- GeSi2 (space group C2/m), neutral Si vacancy (next to 2 Ge and 2 Si), 36-atom cell: RPBE (remark: doubtful) total magnetic moment per cell 0.266 Bohr magnetons, largest on-site spin moment 0.052 Bohr magnetons
- alpha-trisilicon tetranitride (space group P31c), neutral vacant silicon site (Va_Si) (site 2 of 2), 28-atom simulation cell: DFT (PBE) total magnetic moment per cell 4 Bohr magnetons, largest on-site spin moment 0.952 Bohr magnetons
- ordered WSe0.5Te1.5 (space group P3m1), arsenic atom occupying a tellurium lattice site (As_Te) (site 1 of 3), 8.33% As doping: r2SCAN+rVV10 (remark: doubtful: the moment doesn't fit the electron count, so bands are partly filled on this k-mesh) total magnetic moment per cell 0.874 Bohr magnetons, largest on-site spin moment 0.136 Bohr magnetons
- ordered ZnS0.8Se0.2 (space group I-4), neutral vacant zinc site (Va_Zn) (next to 3 S and 1 Se), 30-atom simulation cell: DFT (PBE) (remark: doubtful: the moment doesn't fit the electron count, so bands are partly filled on this k-mesh) total magnetic moment per cell 1.175 Bohr magnetons, largest on-site spin moment 0.203 Bohr magnetons
- cubic perovskite potassium trifluoromanganate (space group Pm-3m), strontium atom occupying a potassium lattice site (Sr_K), 1 in every 8 substituted: PBEsol+U (remark: doubtful) total magnetic moment per cell 0.317 Bohr magnetons, largest on-site spin moment 4.673 Bohr magnetons
- ditantalum pentoxide (space group Pmmn), hafnium atom occupying a tantalum lattice site (Hf_Ta), 25% Hf doping: DFT (PBE) (remark: doubtful: the moment doesn't fit the electron count, so bands are partly filled on this k-mesh) total magnetic moment per cell 0.529 Bohr magnetons, largest on-site spin moment 0.126 Bohr magnetons
- galena (lead monosulfide), neutral lead-on-sulfur antisite (Pb_S), 54-atom simulation cell: revTPSS (remark: doubtful: the moment doesn't fit the electron count, so bands are partly filled on this k-mesh) total magnetic moment per cell 1 Bohr magnetons, largest on-site spin moment 0.327 Bohr magnetons
- FO9Sc2Si2Y2 (space group P1), intermediate pair: r2SCAN meta-GGA total magnetic moment per cell 0.000 Bohr magnetons, largest on-site spin moment 0.252 Bohr magnetons
- calcite-type magnesium carbonate, boron atom occupying a carbon lattice site (B_C), 25% B doping: DFT (PBE) total magnetic moment per cell 0.998 Bohr magnetons, largest on-site spin moment 0.265 Bohr magnetons
- Ga2TeSe (space group P-6m2), Sb substituting for Te, 1 in 8: DFT-LDA (remark: doubtful) total magnetic moment per cell 0.000 Bohr magnetons, largest on-site spin moment 0.000 Bohr magnetons
- I2Li4PbSe2 (space group P4/mmm), antimony atom occupying a selenium lattice site (Sb_Se), 25% Sb doping: DFT (PBE) total magnetic moment per cell 1 Bohr magnetons, largest on-site spin moment 0.471 Bohr magnetons
- BiGeSbTe4, neutral vacant germanium site (Va_Ge) in a sheet, 28-atom simulation cell: DFT (PBEsol) (remark: doubtful) total magnetic moment per cell 0.003 Bohr magnetons
- CsK3IBr3 (space group Pm-3m), neutral Cs vacancy, 32-atom cell: DFT (PBEsol) total magnetic moment per cell 1 Bohr magnetons, largest on-site spin moment 0.079 Bohr magnetons
- pyrite-type osmium(IV) sulfide, tantalum atom occupying an osmium lattice site (Ta_Os), 25% Ta doping: PBE+rVV10L (remark: doubtful) total magnetic moment per cell 0.000 Bohr magnetons, largest on-site spin moment 0.000 Bohr magnetons
- aluminium antimonide, neutral vacant antimony site (Va_Sb), 32-atom simulation cell: DFT (PBE) (remark: doubtful) total magnetic moment per cell 0.333 Bohr magnetons, largest on-site spin moment 0.023 Bohr magnetons
- S5TeW3, neutral vacant tungsten site (Va_W) (next to 6 S) in a sheet, 27-atom simulation cell: revPBE (remark: doubtful: the moment doesn't fit the electron count, so bands are partly filled on this k-mesh) total magnetic moment per cell 1.778 Bohr magnetons, largest on-site spin moment 0.144 Bohr magnetons
- InN6Sc5 (space group Cmmm), manganese atom occupying a scandium lattice site (Mn_Sc) (site 1 of 3), 1 in every 10 substituted: DFT (PBE) (remark: doubtful: the moment doesn't fit the electron count, so bands are partly filled on this k-mesh) total magnetic moment per cell 3.556 Bohr magnetons, largest on-site spin moment 3.272 Bohr magnetons
- MoSeTe (space group P-6m2), As substituting for Se, 1 in 8: DFT-LDA (remark: doubtful) total magnetic moment per cell 0.000 Bohr magnetons, largest on-site spin moment 0.000 Bohr magnetons
- rhombohedral lithium metaniobate (space group R3c), hafnium atom occupying a niobium lattice site (Hf_Nb), 1 in every 8 substituted: DFT (PBE) total magnetic moment per cell 0.998 Bohr magnetons, largest on-site spin moment 0.116 Bohr magnetons
- InO4ScZn (space group R3m), neutral zinc-on-indium antisite (Zn_In), 28-atom simulation cell: DFT (PBE) total magnetic moment per cell 0.975 Bohr magnetons, largest on-site spin moment 0.131 Bohr magnetons
- ordered GaP0.6As0.4 (space group Cm), neutral vacant gallium site (Va_Ga) (site 1 of 5), 30-atom simulation cell: DFT (PBEsol) (remark: doubtful: the moment doesn't fit the electron count, so bands are partly filled on this k-mesh) total magnetic moment per cell 0.556 Bohr magnetons, largest on-site spin moment 0.073 Bohr magnetons
- InGaAlN3 (space group Imm2), neutral In vacancy, 30-atom cell: DFT (PBEsol) total magnetic moment per cell 3 Bohr magnetons, largest on-site spin moment 0.462 Bohr magnetons
- ordered Hf0.75Zr0.25O2 (space group P1), nitrogen atom occupying an oxygen lattice site (N_O) (site 8 of 8), 1 in every 16 substituted: r2SCAN meta-GGA total magnetic moment per cell 1 Bohr magnetons, largest on-site spin moment 0.644 Bohr magnetons
- Hf3S5Se (space group P3m1), neutral Se vacancy, 36-atom cell: DFT-LDA (remark: doubtful: the moment doesn't fit the electron count, so bands are partly filled on this k-mesh) total magnetic moment per cell 0.808 Bohr magnetons, largest on-site spin moment 0.080 Bohr magnetons